DFT results

r2SCAN+rVV10 predicts that the reaction Si-O + NH3 → Si-NH2 + H-O of one molecule with one Si-O bond in organosilicate glass (SiCOH) with 25% of the bridging O atoms replaced by CH2 (Si32C16O48H32 supercell) (at one 1.62 Å bond picked for a low product, with the attacked Si bonded to 4 O, and the leaving O to 2 Si at an angle of 131° to the bond) (remark: this method missed its lab check on reaction energies; the glass is a bond-switching model) has a ΔGr (T = 25 °C, pi = 1 bar for every gas) of 0.64 eV, a ΔGr (T = 400 °C, pi = 1 bar for every gas) of 1.21 eV and a ΔGr (T = 900 °C, pi = 1 bar for every gas) of 1.90 eV.
HSE06//r2SCAN+rVV10 gives the removal of one surface atom as SiF3(g) on Si(100)-p(2×2) + 6.8 HF/nm², adsorbed on the bare buckled-dimer surface (1.18 nm² cell) (remark: not checked against measurements; a rebuilt layer, which a real surface needn't reach; an upper bound) a minimum removal energy over the sites sampled, any ligands coming from the surface of 3.06 eV.
ωB97X-D3(BJ) predicts that gaseous AlMe(OiPr)⁻ (singlet, anion of: isopropoxo(methyl)aluminium) has a r(Al-C) (center to ligand) of 2.036 Å, an Al–O interatomic distance of 1.796 Å and an angle subtended at Al by C and O of 97 deg.
DD-r2SCAN + one-dimensional multiphonon theory with HSE06 coupling gives N on O's site in monoclinic HfO2 (P21/c) (on the O site with 3 Hf neighbours at a mean 2.08 Å, net spin 0 μB at charge +3 and 1 μB at charge +2, in a metastable form at charge +2) (remark: one charge is never the lowest (negative U); a lower electronic state was found; the carrier changes its orbital on the way; one vibration describes it poorly; the host also self-traps holes; the repulsion is overstated; such values missed their lab check badly, and real capture can be far faster) a hole-capture cross section of the +2 charge state at 300 K, direct multiphonon process of 2.4e-20 cm².
r2SCAN meta-GGA predicts that an O atom (bonded to 1 In and 2 Ga; to 2 In and 2 Ga without the defect; 3.65 Å from the defect) at interstitial H (charge +1; as a hydroxyl; nearest metals Zn at 2.4 Å, In at 2.6 Å, Ga at 2.6 Å, In at 2.8 Å and In at 2.9 Å) in amorphous InGaZnO4 quenched at 270 K/ps (remark: not checked against measurements; a learned potential made the glass; without the cell's charged background, about 0.2 eV higher per unit of positive charge; with the core hole its sign may differ) has an initial-state O 1s core-level binding energy shift relative to the O average in the defect-free film of 0.28 eV and an initial-state oxygen 1s core-electron binding energy minus that of the same atom without the defect of 0.06 eV.
RPBE on rescaled r2SCAN geometries gives an added hydrogen atom in amorphous W2N (in one cell, at the highest saddle of the easiest endless path, with nearby atoms W 1.77, W 1.83, W 1.86 Å away, without zero-point energy) (remark: not checked against measurements; the glass itself settled at a site, which makes this unsure; for H in metallic glasses such barriers are mostly above the measured ones; a learned potential made the glass) an energy barrier to diffusion E_diff of 1.46 eV.
r2SCAN meta-GGA predicts that W at the coincidence interface of Mo(110) with β-Si3N4(0001) (most stable site, one solute atom per 1.05 nm², matched at 15:2 surface cells, rotated by 19.5°, Si3N4 strained by 3.6% and 1.5%) (remark: an idealized interface, with no sites tried inside the Si3N4) has a shortest W-Mo distance from the solute of 2.69 Å, a Q_Bader(W solute) of -0.11 e, a Hirshfeld-partitioned magnetic moment of solute W of 0.00 Bohr magnetons and a V_Voronoi of the W solute of 15.6 Å^3.
r2SCAN meta-GGA predicts that Ir (Fm-3m) (in biaxial tension in (110), equal strains in the plane, free along its normal) (remark: not checked against measurements; approximate; only a few wavevectors were tested) has a true stress at the onset of the first instability (soft phonon mode) of 40.2 GPa and an in-plane equibiaxial strain ΔL/L0 at which the lattice first becomes unstable of 7.3 %.
HSE06+D3(BJ)//r2SCAN+rVV10 predicts that a cluster of 2 Ag atoms on a WS2 monolayer (unreacted with the surface) (remark: the same calculation in r2SCAN+rVV10 missed its lab check) has an energy of the heaped or upright form less the flat-lying form of 0.08 eV.
HSE06 on r2SCAN geometries predicts that a Ga atom (neighbours O at 1.88, 1.92, 2.00, 2.01 and 2.02 Å; nearest metal Ga at 2.85 Å; 4.24 Å from the defect) at an O vacancy (charge +1; the missing O was bonded to 3 Ga; nearest metals Ga at 1.6 Å, Ga at 2.7 Å, Ga at 2.8 Å, Ga at 3.1 Å and Ga at 3.4 Å) in amorphous gallium-zinc oxide (5:1 Ga:Zn) (remark: a learned potential made the glass; this form is never the stable one in HSE06) has an integrated s spin density within the atom's PAW sphere of 0.004 electrons, a p-orbital spin population in the atom's PAW sphere of 0.003 electrons and a d-orbital spin population in the atom's PAW sphere of 0.001 electrons.
r2SCAN meta-GGA predicts that vacancy-compensated Hf-doped rocksalt GaN (Hf on 12.5% and vacancies on 4.17% of all cation sites) (stress-free, one quasi-random Ga40Hf6N48 cell) (remark: not checked against measurements) has an a-axis lattice parameter of 4.283 Å.
r2SCAN+rVV10 gives a short-circuited W(110)/wurtzite AlN(0001)/W(110) capacitor (6 cation planes thick, bcc W strained to fit the film, abrupt single-domain model, planes counted from the interface that the polarization points away from) (remark: not checked against measurements) a layer-projected DOS at the Fermi energy, cation layer 1 of 0.011 per eV per cation, a layer-projected DOS at the Fermi energy, cation layer 2 of 0.00090 per eV per cation, a layer-projected DOS at the Fermi energy, cation layer 3 of 0.00013 per eV per cation, a layer-projected DOS at the Fermi energy, cation layer 4 of 0.00052 per eV per cation, a layer-projected DOS at the Fermi energy, cation layer 5 of 0.0038 per eV per cation and a layer-projected DOS at the Fermi energy, cation layer 6 of 0.020 per eV per cation.
r2SCAN meta-GGA gives Ti substituting for Zr in a TiN(001)/monoclinic ZrO2(010)/TiN(001) stack carrying 5.5 extra O atoms per nm² (10.7 Å from the electrode's outer plane at interface 1, in the monoclinic ZrO2, at a site bonded to 7 O, 9.2×10¹³ per cm²) (remark: one site in one model) a q at EF of the electrode of 0.00 e, an electron transfer to the electrode from the defect (QTAIM/Bader), number of electrons of -0.01, a Bader charge on Ti of 2.35 e and a shortest bond distance from the Ti atom, to a neighboring O of 1.86 Å.
ωB97M-V/SMD//B3LYP-D4 with 12 explicit outer waters predicts that the aqueous equilibrium [Ce(H2O)8]³⁺ + NH3 ⇌ [Ce(NH3)(H2O)8]³⁺ (remark: this method missed its lab check; the method's mean absolute error on like measurements is 1.8 log units) has a binding constant expressed as log10 K at 25 °C of 4.3 and a ΔG° of reaction at 25 °C of -24.6 kJ/mol.
optB88-vdW//PBE0-D3(BJ) predicts that the gas-phase reaction Nb(N(CH3)2)5 → NbH(N(CH3)2)4 + CH3NCH2 (remark: not checked against measurements) has a ΔH_rxn at 298 K of 155.9 kJ/mol.
HSE06 hybrid DFT gives a zinc interstitial (Zn(i)) in FeSi-type RuSi (P2_13) (remark: an unsure finite-size correction; a lower state may be missing; a less sure level; a charge may not be stable; this method missed its lab check on levels) an emission linewidth at 300 K for electron capture by the +2 charge state of 0.16 eV.
a collision-limit estimate on ωB97M-V//PBE0-D3(BJ) gives the gas-phase reaction SiPh(OMe)3 → Si(OMe)3 + Ph (remark: not checked against measurements) a log10 of an upper bound on the high-pressure rate constant in s⁻¹ at 200 °C of -30.7, a log10 of an upper bound on the high-pressure rate constant in s⁻¹ at 300 °C of -21.9 and a log10 of an upper bound on the high-pressure rate constant in s⁻¹ at 400 °C of -15.7.
LAK on r2SCAN geometries predicts that an H that isn't a hydroxyl's at an O vacancy holding one H (charge 0; with one electron trapped on metals) in amorphous mixed oxide of indium, gallium and zinc in the atomic proportions 2:1:3 (remark: not checked against measurements; a learned potential made the glass; such forms are almost never the stable ones; most sites may ionize in a larger cell) has a ¹H isotropic hyperfine coupling a_iso averaged over 6 sites of 57 MHz, a lowest of 6 site values of the isotropic ¹H hyperfine parameter of 13 MHz, a highest isotropic hyperfine constant a_iso of ¹H across 6 sites of 122 MHz and a site-to-site variation in the isotropic ¹H hyperfine coupling (1σ, 6 sites) of 44 MHz.
r2SCAN meta-GGA predicts that interstitial H in wurtzite AlN (P63mc) (net spin 1 μB at charge 0 and 0 μB at charge -1) (remark: one charge is never the lowest (negative U); this method missed its lab check) has a (0/−) level relative to the valence band maximum of 1.87 eV and a (0/−) level's depth below the conduction band minimum of 3.03 eV.
ωB97M-V//ωB97X-D3(BJ) predicts that gaseous BCl(OH2) (name: aquachloroboron) (remark: the ion is at best metastable) has a B(2p) character of the attached electron's orbital at the anion's equilibrium geometry of 82 %, a Cl(3p) character of the attached electron's orbital at the anion's equilibrium geometry of 9 %, an excess-electron MO fraction outside the free atoms' occupied AO shells (optimized anion) of 5 % and an RMS orbital radius of the additional electron in the relaxed negative ion of 1.9 Å.
harmonic transition-state theory on r2SCAN+rVV10//rev-vdW-DF2 predicts that the elementary step SiH2N(CH3)2* → SiHN(CH3)2* + H* on the Si-terminated (011) surface of MnP-type RhSi (axes b < a < c) (remark: the same calculation in rev-vdW-DF2 missed its lab check on barriers) has a base-10 logarithm of the forward reaction rate constant in s⁻¹ at 200 °C of 8.1, a base-10 logarithm of the forward reaction rate constant in s⁻¹ at 300 °C of 9.1, a base-10 logarithm of the forward reaction rate constant in s⁻¹ at 400 °C of 9.7 and a common logarithm of the rate constant of the back reaction in s⁻¹ per site, at 300 °C and unit coverages of 9.4.
harmonic transition-state theory on RPBE//rev-vdW-DF2 predicts that cleavage of iodine from surface-bound SiBrI, with SiBr and I both staying adsorbed, on TaSi2(10-12) terminated by silicon (remark: the surface itself rearranges) has a common logarithm of the rate constant of the back reaction in s⁻¹ per site, at 300 °C and unit coverages of 6.2.
r2SCAN-D4//ωB97X-D3(BJ) predicts that the gas-phase dissociative ionization e⁻ + MoO2Cl(NEtMe) → MoOCl(NEtMe)⁺ + O + 2 e⁻ (remark: not checked against measurements) has a thermodynamic threshold (T = 0 K) of 13.91 eV.
PBEsol on HSE06 geometries gives a fluorine interstitial (F(i)) in zinc-blende Si0.5Ge0.5 (an ordered alloy, charge 0, spin 1/2, about Cs symmetry, nucleus: Si with 4 Ge at 2.40 to 2.41 Å, 5.99 Å from the atom with the most spin, mean of 6 alike) (remark: this charge is never the stable one; the isotropic part lacks core polarization) a ²⁹Si isotropic hyperfine coupling constant of -11.5 MHz and a ²⁹Si dipolar hyperfine coupling T (A∥ = a_iso + 2T) of -0.46 MHz.
r2SCAN-D4//ωB97X-D3(BJ) predicts that an intermediate in the gas-phase formation of NbH(CH3O)4 and BH2OCH3 from Nb(CH3O)5 and BH3 via ligand exchange (singlet, with both the old and the new bonds) (remark: not checked against measurements) has a ΔH_298 with respect to the isolated reactants of -144.2 kJ/mol.
optB88-vdW//rev-vdW-DF2 predicts that the splitting of surface-bound Mo(NH)F into surface-bound Mo(NH) and one fluorine adatom on the (001) face of beta-Mo2N terminated by molybdenum and nitrogen (remark: the same calculation in rev-vdW-DF2 missed its lab check) has an activation energy from the adsorbed reactant of 1.23 eV.
HSE06 hybrid DFT predicts that F on O's site next to F on O's site in α-Al2O3 (R-3c) (in its lowest form at each charge) (remark: the pair may not be bound; not checked against measurements) has a relaxation volume at charge +2, Fermi level at the top of the valence band of 4.3 Å^3, a relaxation volume at charge +2, Fermi level at the bottom of the conduction band of 20.7 Å^3, a strain derivative of the defect formation energy, dE_f/dε, for biaxial tension in the (001) plane, q = +2, EF at the VBM of 67 meV/%, a minimum ∂E_form/∂ε over orientations, uniaxial tension along [100] with lateral relaxation, charge state +2, Fermi level at Ev of 11 meV/% and an upper limit over orientations of the formation energy vs. tensile strain slope, uniaxial stress along [100], charge +2, Fermi energy at the valence band edge of 47 meV/%.
r2SCAN+rVV10 predicts that (0001)-oriented wurtzite-type GaN between B-terminated TiB2(0001) electrodes at zero bias (8 cation planes thick, AlB2-type TiB2 strained to fit the film, abrupt single-domain model, at the interface that the polarization points away from) (remark: not checked against measurements; the electrode is strained by up to 5.2%) has a N_contacts/A for N(film)–B(electrode) of 11.4 per nm², a shortest N(film)–B(electrode) distance of 1.58 Å and a mean interfacial bond length between film N and electrode B of 1.58 Å.
r2SCAN+rVV10 gives initially bare CoSi2(111), ending in a Si-Co-Si trilayer, after adsorbing 8.2 H per nm² (1.10 nm² cell) a number of broken back bonds per cell of 0.0.
ωB97X-D3(BJ) predicts that gaseous AlCl(NHtBu) (name: (tert-butylamido)chloroaluminium) has a ZPVE of 3.821 eV.
PBEsol + a Boltzmann size-effect model predicts that hcp Ru (P6_3/mmc) (averaged over orientations, single crystal with fully diffuse surfaces) has a ρ_film (5 nm, 295 K) of 10.8 micro-ohm cm, a ρ_film (10 nm, 295 K) of 8.44 micro-ohm cm, a ρ_film (20 nm, 295 K) of 7.19 micro-ohm cm and a ρ_film (50 nm, 295 K) of 6.44 micro-ohm cm.
r2SCAN on HSE06 geometries gives a copper-on-titanium substitution (Cu(Ti)) in tetragonal SrTiO3 (I4/mcm) (charge -2, spin 1/2, about C1 symmetry, nucleus: Ti with 6 O at 1.86 to 2.06 Å, 3.84 Å from the atom with the most spin, mean of 2 alike) (remark: hardly checked against measurements for such a metal; some of the distortion may be the host's own; in a test radical the isotropic part was over 25% off the all-electron value) an isotropic HFCC of titanium-47 of -8.58 MHz and a ⁴⁷Ti anisotropic hyperfine coupling b (A∥ = a + 2b) of -1.10 MHz.